Computed values

According to PBE+D3, Ga₅Al₃Se₈ (#156) ((0001) in-plane biaxial strain of +3%, no out-of-plane cell relaxation) has a CBM effective mass of 0.12 m0.
At the DFT-LDA level, SnSiGeO6 (P2) (at 4 GPa) shows a CBM effective mass of 0.51 m0.
According to PW91, an atomically thin sheet of Ga₂Te₂ClI (biaxially strained in plane by +1.5%) (remark: doubtful: the k-points may have missed a band edge, or a crossing of bands) has a CBM effective mass of 0.25 m0.
At the optB86b-vdW level, NaSb₂NbO₆ (#99) shows a CBM effective mass of 0.56 m0.
At the TPSS level, KCuTiN₂ (#115) (biaxial ε∥ = +1%, (001) plane) shows a CBM effective mass of 0.45 m0.
At the revTPSS level, an atomically thin sheet of Hf₂Se₃S (uniaxial ε = +0.8% along the shortest lattice translation) shows a CBM effective mass of 0.33 m0.
At the PBE+D3(BJ) level, As₂S₃ (#2) (-2.25% axial strain along [100] at fixed cross-section) shows a CBM effective mass of 0.62 m0.
According to DFT (PBEsol), LaLuY₂O₆ (#6) (-3% axial strain along [010] at fixed cross-section) (remark: doubtful) has a CBM effective mass of 1.08 m0.
According to BLYP, In₂Ga₃AlN₆ (#8) ((100) in-plane biaxial strain of +1.5%, no out-of-plane cell relaxation) has a CBM effective mass of 0.12 m0.
According to DFT (PBEsol), 2H-SiC (#186) (+2.25% [11̄00]/[0001] shear strain) has a CBM effective mass of 0.35 m0. In experiments on unstrained SiC (α, wurtzite, P63mc), the electron mass is 0.6 m_e.
At the DFT (PBE) level, Li2SnPbI6 (P4/mmm) shows a CBM effective mass of 0.10 m0.
At the DFT (PBE) level, an atomically thin sheet of ZrSSe (biaxially strained in plane by +2%) shows a CBM effective mass of 0.48 m0.
According to DFT-LDA, MgGa₂H₈ (#164) has a CBM effective mass of 0.47 m0.
According to r2SCAN meta-GGA, B1 RbBr has a CBM effective mass of 0.39 m0.
According to DFT (PBEsol), BiAlO₃ (#160) (biaxial ε∥ = +1.5%, (0001) plane) has a CBM effective mass of 0.32 m0.
At the DFT-LDA level, Al₄SbAs₂P (#111) (in the unit cell of Ga₄SbAs₂P) shows a CBM effective mass of 0.20 m0.
According to DFT-LDA, MgZn₃O₄ (#9) has a CBM effective mass of 0.22 m0.
At the DFT (PBE) level, Cd₃Zn₂S₅ (#160) (+2% axial strain along [112̄0] at fixed cross-section) shows a CBM effective mass of 0.13 m0.
According to r2SCAN meta-GGA, ThZr₂O₆ (#162) (remark: doubtful) has a CBM effective mass of 2.16 m0.
At the r2SCAN meta-GGA level, Pd₃Nb₂Se₈ (#55) shows a CBM effective mass of 0.60 m0.
According to r2SCAN meta-GGA, GaAl₂InO₆ (#146) has a CBM effective mass of 0.32 m0.
At the DFT (PBEsol) level, YGa₂AlN₄ (#6) shows a CBM effective mass of 0.20 m0.
According to DFT (PBE), an atomically thin sheet of W₂Se₃S (+3% uniaxial strain along the shortest lattice vector, other dimensions fixed) has a CBM effective mass of 0.31 m0.
According to DFT (PBE), cubic HfO₂ (#225) has a CBM effective mass of 0.86 m0.
At the DFT (PBEsol) level, pyrargyrite Ag₃SbS₃ (under 2 GPa) shows a CBM effective mass of 0.39 m0.
According to DFT (PBEsol), an atomically thin sheet of Mo₂SeS₃ (+2.4% uniaxial strain along the shortest lattice vector, other dimensions fixed) has a CBM effective mass of 0.45 m0.
At the DFT (PBEsol) level, AlTaO₄ (#36) (biaxial ε∥ = +1.5%, (001) plane) (remark: doubtful) shows a CBM effective mass of 2.20 m0.
According to DFT (PBEsol), MgZnSe₂ (#115) (biaxial ε∥ = -0.5%, (100) plane) has a CBM effective mass of 0.13 m0.
At the DFT-LDA level, an atomically thin sheet of Sb₂SeTe₂ (biaxially strained in plane by +0.75%) shows a CBM effective mass of 0.10 m0.
At the DFT (PBEsol) level, Zn₂SSe (#156) ((0001) in-plane biaxial strain of +2.25%, no out-of-plane cell relaxation) shows a CBM effective mass of 0.13 m0.
According to r2SCAN meta-GGA, ScCu₂InO₄ (#12) (+0.75% [001] uniaxial strain) has a CBM effective mass of 0.53 m0.
According to DFT (PBE), MnO2 (P42nm) (+2% biaxial strain in the (001) plane) (remark: doubtful) has a CBM effective mass of 1.45 m0.